Computed values

Calculations on the mean spectrum of 8 random O atoms in a-InGaZnO$_{4}$ at a low density of 5.24 g/cm³ (defect-free, quenched sample 1, 1 eV broadening, energy scale calibrated to ZnO's measured peak) with r2SCAN with a full core hole (remark: not checked against measurements; a learned potential made the glass) yield an O K-edge peak absorption cross section (single peak) of 0.94 Mb. With r2SCAN+rVV10, we obtain for the band of the Si-O stretch of OH bonded to Si (mixed with the motion of the slab's own bonds; the higher in wavenumber of 2 such; one mode per cell) at the reacting site before the step O-H* + SiPh(OMe)3 → O-SiPh(OMe)2* + MeOH on amorphous SiO$_{2}$ with 4.1 OH/nm² (1.5 nm² cell) (remark: such values missed their lab check in r2SCAN+rVV10; one small patch, and a learned potential made the glass) a harmonic frequency ω of 964 cm^-1 and a harmonic frequency with H replaced by D of 944 cm^-1.